Simulation summary

r2SCAN-L gives WMoSe₂Te₂ (Cm) an effective mass of electrons of 0.61 m₀.